Calculated properties

Compound; Theory; Gibbs free energy of grain boundary segregation [eV]; Minimum segregation energy [eV]; Lattice volume expansion per solute atom [Å^3]
zinc in copper at 650 K; r2SCAN; -0.135; -0.183; 1.905
Be in Ni at 500 K; r2SCAN; -0.383; -0.527; -2.739
nitrogen in titanium at 800 K; r2SCAN; -0.088; -0.057; 4.468
Tc solute in hcp Co at 400 K; r2SCAN; -0.239; -0.319; 4.069
scandium in tungsten at 550 K; r2SCAN; -0.725; -0.772; 2.428
titanium in tantalum at 900 K; r2SCAN; -0.387; -0.506; -1.028
Tl in Al at 450 K; r2SCAN; -0.780; -1.064; 13.049
tin in aluminum at 600 K; r2SCAN; -0.684; -0.892; 11.109
lanthanum in molybdenum at 900 K; r2SCAN; -2.092; -2.515; 8.860
magnesium in ruthenium at 550 K; r2SCAN; -0.638; -0.757; 2.430
Ca in Al at 550 K; r2SCAN; -1.154; -1.441; 17.385
Re in W at 400 K; r2SCAN; -0.603; -0.717; -1.124
thallium in molybdenum at 400 K; r2SCAN; -1.397; -1.609; 5.372
gallium in molybdenum at 700 K; r2SCAN; -0.589; -0.856; -1.346
molybdenum in palladium at 500 K; r2SCAN; -0.216; -0.500; -0.662
platinum in silver at 450 K; r2SCAN; -0.021; -0.030; -2.991
Al in Ru at 600 K; r2SCAN; -0.430; -0.563; 0.662
Li in Co at 450 K; r2SCAN; -0.244; -0.508; -0.051
cadmium in titanium at 900 K; r2SCAN; -0.296; -0.273; 2.415
niobium in molybdenum at 500 K; r2SCAN; -0.137; -0.339; 2.047
hafnium in platinum at 550 K; r2SCAN; -0.030; -0.332; 3.617
vanadium in titanium at 600 K; r2SCAN; -0.305; -0.448; -2.338
bromine in molybdenum at 850 K; r2SCAN; -1.491; -2.413; 1.465
aluminum in tungsten at 400 K; r2SCAN; -0.604; -0.798; -1.425